First-principles data

Task: estimate the PBEsol result for monoclinic lanthanum niobate (+1.5% biaxial strain in the (001) plane).
Answer: elastic strain energy 2.415 meV atom⁻¹ and half-trace of the in-plane stress tensor (compression negative) 1.931 GPa

Q: What does SevenNet-l3i5 (machine-learned potential) give for gray antimony (Sb) (-2.25% uniaxial strain along [1-100], other dimensions held)?
A: The elastic strain energy is 3.396 meV atom⁻¹ and the longitudinal stress in uniaxial tension (+) or compression (−) is -1.520 GPa.

Task: estimate the PET-OMat-S (machine-learned potential) result for alpha-cobalt (-0.8% biaxial strain in the (0001) plane).
Answer: elastic strain energy 1.600 meV atom⁻¹ and half-trace of the in-plane stress tensor (compression negative) -2.955 GPa

Task: estimate the SevenNet-l3i5+D3(BJ) (machine-learned potential) result for Cd<sub>2</sub>SSe (R3m) (-3% biaxial strain in the (0001) plane, other dimensions held).
Answer: elastic strain energy 18.87 meV atom⁻¹ and half-trace of the in-plane stress tensor (compression negative) -3.949 GPa

Q: What does PET-OMat-S (machine-learned potential) give for Ti<sub>2</sub>AlGaO<sub>6</sub> (R3) (-1.5% biaxial strain in the (0001) plane)?
A: The elastic strain energy is 5.652 meV atom⁻¹ and the half-trace of the in-plane stress tensor (compression negative) is -5.873 GPa.

Task: estimate the PBEsol result for CdZnS<sub>2</sub> (P3m1) (-1% biaxial strain in the (0001) plane).
Answer: elastic strain energy 1.813 meV atom⁻¹ and half-trace of the in-plane stress tensor (compression negative) -1.165 GPa

Task: estimate the LDA result for a two-dimensional structure of hafnium diselenide (+2.4% uniaxial strain in its plane, at right angles to a shortest lattice vector, other dimensions held).
Answer: elastic strain energy 4.956 meV atom⁻¹ and uniaxial stress (tension positive) 1.725 N/m

Q: What does PBEsol give for YLuO<sub>3</sub> (R3c) (+1.5% uniaxial strain along [11-20])?
A: The elastic strain energy is 1.922 meV atom⁻¹ and the longitudinal stress in uniaxial tension (+) or compression (−) is 2.988 GPa.

Task: estimate the PET-OMat-S (machine-learned potential) result for siderite (FeCO3) (R-3c) (+3% uniaxial strain along [1-100], other dimensions held).
Answer: elastic strain energy 5.326 meV atom⁻¹ and longitudinal stress in uniaxial tension (+) or compression (−) 5.277 GPa

Task: estimate the PET-OMAD-S (machine-learned potential) result for ZrTiN2 (R-3m) (-2.4% uniaxial strain along [11-20]).
Answer: elastic strain energy 5.730 meV atom⁻¹ and longitudinal stress in uniaxial tension (+) or compression (−) -7.468 GPa

Q: What does PET-MAD-S 1.6 (machine-learned potential) give for CSi<sub>3</sub> (P-4m2) (+2.25% shear strain between [100] and [001])?
A: The elastic strain energy is 2.679 meV atom⁻¹ and the shear stress is 2.578 GPa.

Task: estimate the SevenNet-l3i5 (machine-learned potential) result for orthorhombic PtSi (Pnma) (-1.2% biaxial strain in the (001) plane).
Answer: elastic strain energy 2.080 meV atom⁻¹ and half-trace of the in-plane stress tensor (compression negative) -1.838 GPa